Within r2SCAN+rVV10, one adsorbed zinc atom at a step with a triangular microfacet (B type) on the (0001) surface of ruthenium (remark: this method missed its lab check on barriers; the program warned about an electronic state; the slab's magnetism may be an artefact) is found to have an upper-terrace diffusion barrier (hopping) of 0.104 eV, a step-descent barrier by hopping, from the upper step edge of 0.467 eV and a ΔE_ES for the hopping mechanism, E_TS(descent) − E_TS(terrace) of 0.479 eV.
Within DFT (PBEsol), one adsorbed titanium atom at a step with a triangular microfacet (B type) on the (111) surface of gold (remark: the same calculation in r2SCAN+rVV10 missed its lab check on barriers; the adatom is metastable, as it's lower once it enters or rearranges the surface) is found to have an upper-terrace diffusion barrier (hopping) of 0.124 eV, a step-edge diffusion barrier (hopping along the step's foot) of 0.340 eV, a step-descent barrier by hopping, from the upper step edge of 0.487 eV and a ΔE_ES for the hopping mechanism, E_TS(descent) − E_TS(terrace) of 0.363 eV.